First-principles data

In3Au2Sb [R3m, No. 160] | HSE06 | theoretical band gap: 0.0 eV
KNaCu2Te2 [C2/m] | DD-r2SCANH | theoretical band gap: 1.9 eV
TiHf2S5Se [Cm, No. 8], [100] axis strained by +4.5%, remaining dimensions unchanged | RS-DDH | theoretical band gap: 1.1 eV
CaBa4Te5 [I4/mmm, No. 139], +2.4% equibiaxial strain in (110) | PBEsol | theoretical band gap: 1.4 eV
scandium(III) telluride [C2/c, No. 15] | HSE06 | theoretical band gap: 0.6 eV
WTiS2Se2 [P-3m1, No. 164], pressure: 6 GPa | HSE06+D3(BJ) | theoretical band gap: 0.0 eV
GaInZrSc [P4mm, No. 99] | HISS | theoretical band gap: 0.0 eV
Pt2BaAs2 [I4/mmm, No. 139] | PBEsol | theoretical band gap: 0.0 eV
Zn4Ni3Hf [I4/mmm, No. 139], in the HfTi3Zn4 lattice | HSE06 | theoretical band gap: 0.0 eV
Al2HgTe4 [P-42m, No. 111] | HSE06 | theoretical band gap: 1.5 eV
LiNa3H4S4 [P1, No. 1], in the Na3LiH4Se4 lattice | HSE06 | theoretical band gap: 4.2 eV
Zn4MgSe3Te2 [Cm, No. 8] | HSE06 | theoretical band gap: 2.2 eV
LaOsH6 [R-3m] | HSE06 (remark: doubtful) | theoretical band gap: 0.7 eV
Mn6SSe2Te3 [Pm, No. 6] | HSE06 (remark: not the ground state) | theoretical band gap: 1.5 eV
K2SeS [P6_3mc, No. 186], +3% equibiaxial strain in (0001) | LDA | theoretical band gap: 1.2 eV
Ni3MnS4 [P-43m, No. 215], -2.25% equibiaxial strain in (110) | HSE06 | theoretical band gap: 0.0 eV